Compound	Space group	Case	Theory	Remark	Result
a-InGaZnO4 cooled at a rate of 3 × 10¹² K/s	-	In atom (neighbours O at 2.03, 2.10, 2.13, 2.15 and 2.22 Å; nearest metal Ga at 3.09 Å; 2.47 Å from the defect) at an O vacancy (charge +1; the missing O was bonded to 1 In and 2 Ga; nearest metals Ga at 1.8 Å, Ga at 2.0 Å, In at 2.5 Å, In at 3.2 Å and Ga at 3.7 Å)	HSE06 on r²SCAN geometries	not checked against measurements; a learned potential made the glass; this method's Ga and In couplings were 30 to 70% too small in two measured radicals; the isotropic part lacks core polarization; this form is never the stable one in HSE06	isotropic ¹¹⁵In hyperfine coupling -21.6 MHz; principal ¹¹⁵In hyperfine value (smallest in size) -13.3 MHz; principal ¹¹⁵In hyperfine value (middle in size) -25.6 MHz; principal ¹¹⁵In hyperfine value (largest in size) -25.9 MHz
perovskite SrTiO3:Y,Nb (1 Y_Ti + 1 Nb_Ti per 8 f.u.)	-	lowest arrangement found, stress-free, space group P1, pseudocubic axes a ≤ b ≤ c	PBEsol	the same calculation in r2SCAN+rVV10 missed its lab check; the cell is polar, so this may be a frozen ferroelectric's response; omits the quantum motion that keeps real SrTiO3 non-polar	soft-mode frequency along a 204 cm-1; soft-mode frequency along b 220 cm-1; soft-mode frequency along c 154 cm-1; soft-mode share of the ionic permittivity along a 0.18; soft-mode share of the ionic permittivity along b 0.18; soft-mode share of the ionic permittivity along c 0.17
α-cristobalite SiO2(101) surface with 4.9 NH2/nm²	-	band of the N-C stretch of CH3 bonded to N (mixed with the N-C stretch of CH2 bonded to C and N; skeletal bend at Hf bonded to five N; the higher in wavenumber of 2 such; one mode per cell) at the reacting site after the step N-H* + Hf(NEtMe)4 → N-Hf(NEtMe)3* + HNEtMe, 1.6 nm² cell	PBEsol	one of several forms of this termination; the product may have lower forms	mean length of the stretching bonds 1.453 Å
nickel monosilicide	#62	MnP-type structure, axes b < a < c, in biaxial tension in (100), equal strains in the plane, free along its normal	r2SCAN	-	strain normal to the plane (at 0.8% biaxial strain) -0.7 %; strain normal to the plane (at 2% biaxial strain) -1.8 %; strain normal to the plane (at 4% biaxial strain) -3.3 %; strain normal to the plane (at 5% biaxial strain) -4.0 %; strain normal to the plane (at 6% biaxial strain) -4.8 %; strain normal to the plane (at 6.7% biaxial strain) -5.5 %
Rh	Fm-3m	Co migration by the vacancy mechanism, path: the lowest for long-range travel, on Rh's site, paired with a vacancy of Rh	RPBE	the same calculation in PBEsol missed its lab check	migration volume (positive if pressure raises the barrier) 2.4 Å³; slope of the migration barrier with tensile biaxial strain in the (111) plane (minimum over orientations) -69 meV/%; slope of the migration barrier with tensile biaxial strain in the (111) plane (maximum over orientations) -43 meV/%; slope of the migration barrier with tensile strain under uniaxial stress along [100] (minimum over orientations) -95 meV/%; slope of the migration barrier with tensile strain under uniaxial stress along [100] (maximum over orientations) 26 meV/%
hydrogenated silicon nitride glass (SiN:H, H atomic fraction 20%) represented by Si44N62H26	-	one H2O molecule, at one cell's bottleneck, in a ring of 9 Si and 9 N atoms, centred 1.4 Å from the nearest atom of the undisturbed glass, closest contact H to N 1.49 Å	transition-state theory on r²SCAN+rVV10	not checked against measurements; the glass is a bond-switching model; for the intact gas, which may also react with the glass; uncertain by an order of magnitude or more; a real film may be far more permeable	log10 of the permeability in mol/(m s Pa) (that cell's, dilute gas, 200 °C) -26.8; log10 of the permeability in mol/(m s Pa) (that cell's, dilute gas, 400 °C) -23.6
molybdenum	#229	freestanding 0.16-nm-thick (100)-oriented thin film, 1 atomic layer	PBEsol on rescaled r²SCAN geometries	the relaxation wasn't fully converged	largest atomic magnetic moment 2.76 μB; net sum of the atomic magnetic moments (per 1-atom cell) 2.76 μB
amorphous InGaO_x (In/Ga = 3/1)	-	O atom (bonded to 4 In at 2.13 to 2.29 Å), defect-free, quenched sample 2	r²SCAN with semicore states	such values missed their lab check; a learned potential made the glass	quadrupole coupling C_Q of ¹⁷O -2.56 MHz
clean ruthenium (0001) surface	-	HfI4 adsorbed on a full inhibitor layer of acetylacetone (enol) (bound by Hacac → C5H7O2* + ½ H2; 2.5 per nm²), less one molecule per cell,, 1.57 nm² cell	r²SCAN+rVV10	not checked against measurements	molecular adsorption energy (negative if bound) -2.04 eV
the gas-phase reaction InPh3 → InPh2 + Ph	-	-	ωB97M-V//PBE0-D3(BJ)	not checked against measurements	bond dissociation enthalpy at 298 K 319.5 kJ/mol; Gibbs energy of reaction at 298 K and 1 bar 259 kJ/mol; Gibbs energy of reaction at 500 K and 1 bar 216 kJ/mol; Gibbs energy of reaction at 700 K and 1 bar 173 kJ/mol
process e⁻ + Ba(OH)2 → Ba(OH) + OH⁻ (dissociative attachment, gas phase)	-	-	ωB97M-V//ωB97X-D3(BJ)	not checked against measurements	thermochemical threshold energy at 0 K 2.87 eV
unsupported (111) nanosheet comprising 6 cationic layers of orthorhombic Pca21-ZrO2	-	polar axis c, bare	LDA on r²SCAN+rVV10 geometries	not checked against measurements	energy of the crystal that it was cut from relative to the bulk monoclinic (P21/c) phase 40.1 meV per cation; vacuum level at the polarization's positive face minus that at its negative face -1.68 eV
glassy In2O3	-	In atom (bonded to 5 O; 2.63 Å from the defect) at interstitial H (charge +1; as a hydroxyl; nearest metals In at 2.6 Å, In at 2.6 Å, In at 2.6 Å, In at 3.1 Å and In at 3.5 Å)	r2SCAN	not checked against measurements; a learned potential made the glass; without the cell's charged background, about 0.2 eV higher per unit of positive charge; with the core hole its sign may differ	initial-state In 1s binding-energy shift (relative to its element's mean in the defect-free film) 0.23 eV; initial-state In 1s binding-energy shift (relative to the same atom without the defect) 0.33 eV
amorphous In-Ga-Zn oxide (In:Ga:Zn = 5:1:6)	-	O atom (bonded to 2 In and 1 Zn at 1.95 to 2.18 Å), defect-free, quenched sample 1	r²SCAN with semicore states	such values missed their lab check; a learned potential made the glass	quadrupole coupling C_Q of ¹⁷O 5.33 MHz
free pair of neutral yttrium and rhenium atoms	-	lowest electronic state found, classical scattering by the repulsive part of the potential, by centre-of-mass energy	scalar-relativistic CCSD(T)	not checked against measurements; less sure, as one determinant describes the pair poorly	momentum-transfer cross section (at 100 eV) 4.84 Å²; momentum-transfer cross section (at 300 eV) 3.24 Å²; momentum-transfer cross section (at 1000 eV) 1.89 Å²
monoclinic HfO2	P21/c	F on O's site next to interstitial H, in its lowest form at each charge	HSE06	not checked against measurements	change in formation energy at a hydrostatic volume change of -1.5% (charge 0) 28 meV; change in formation energy at a hydrostatic volume change of +1.5% (charge 0) -27 meV; change in formation energy at +2% biaxial strain in the (001) plane (charge 0) -113 meV; change in formation energy at -1% strain under uniaxial stress along [100] (charge 0) 26 meV; change in formation energy at +1% strain under uniaxial stress along [100] (charge 0) -28 meV
Me-amd overlayer on the Ni(111) surface	-	1.32 nm² cell, Me-amd: N,N'-dimethylacetamidinate	r²SCAN+rVV10//rev-vdW-DF2	not checked against measurements; a forced packing, past saturation; its magnetic state may differ from rev-vdW-DF2's	mean formation energy per adsorbate (4.5 per nm², against CH4(g), NH3(g) and H2(g)) 4.48 eV
C occupying an interstitial site at the coincidence-site-lattice (CSL) interface of tetragonal MoSi2(110) and WC-structured TaN(0001) with N termination	-	most stable interstitial site, one solute atom per 0.71 nm², matched at 4:9 surface cells, rotated by 0.1°, TaN strained by 2.8% and 2.5%	r2SCAN	not checked against measurements; an idealized interface, with no sites tried inside the TaN	segregation energy from an interstitial site in bulk MoSi2 (negative if bound) -3.78 eV
Co_2 on clean Ge(100)-p(2×2) with buckled dimers	-	lowest form found, including any reaction with the surface	HSE06+D3(BJ)//r²SCAN+rVV10	the same calculation in r2SCAN+rVV10 missed its lab check; an atom lies within the surface; it reacts with the surface, and a lower structure may well be missing	binding energy per atom against isolated adatoms (positive if bound) 0.85 eV; binding energy per atom against free atoms (positive if bound) 2.42 eV
amorphous multicomponent oxide with In, Ga and Zn cations in a mole ratio of 3:1:1	-	nearest metal to an H on metal at interstitial H (charge -1)	r²SCAN ΔSCF	not checked against measurements; a learned potential made the glass; without the cell's charged background, about 0.2 eV higher per unit of positive charge; some sites include a lasting rearrangement of the glass; most sites probably have a lower form	core-level Zn 2p binding-energy shift (relative to its element's mean in the defect-free film, mean over 4 sites where that is Zn) 0.10 eV; core-level Zn 2p binding-energy shift (relative to its element's mean in the defect-free film, lowest of 4 sites where that is Zn) -0.18 eV; core-level Zn 2p binding-energy shift (relative to its element's mean in the defect-free film, highest of 4 sites where that is Zn) 0.37 eV
the gas-phase protolysis RhCl(CO)2 + HI → RhI(CO)2 + HCl	-	-	ωB97X-D3(BJ)	-	Rh-Cl distance (reacting bond in the first reactant) 2.24 Å; Rh-Cl Mayer bond order (reacting bond in the first reactant) 0.84; Hirshfeld charge on the Rh in the first reactant 0.27 e; H-I distance (reacting bond in the second reactant) 1.61 Å; H-I Mayer bond order (reacting bond in the second reactant) 0.99
reaction Ir(acac)(CO)2(g) + 6 O2(g) → Ir(s) + 7 CO2(g) + 3/2 H2(g) + 2 H2O(g)	-	acac: acetylacetonate	RPBE//rev-vdW-DF2	this method missed its lab check, putting depositions too far uphill	electronic reaction energy -24.57 eV; reaction free energy with each gas at 1 bar (200 °C) -26.62 eV; reaction free energy with each gas at 1 bar (300 °C) -27.02 eV; reaction free energy with each gas at 1 bar (400 °C) -27.41 eV
Ni_6 cluster on 1L-WSe2	-	lowest form found, unreacted with the surface	r²SCAN+rVV10	this method missed its lab check; rests on an intact structure that is metastable against reacting with the surface	energy to detach one atom as an isolated adatom 0.99 eV; energy to split into adsorbed clusters of 4 and 2 atoms 1.50 eV; energy to split into adsorbed clusters of 3 and 3 atoms 1.35 eV
the gas-phase dissociative electron attachment e⁻ + CBr2I2 → CBr2I + I⁻	-	-	CCSD(T)//ωB97X-D3(BJ)	not checked against measurements	thermochemical threshold energy at 0 K -1.32 eV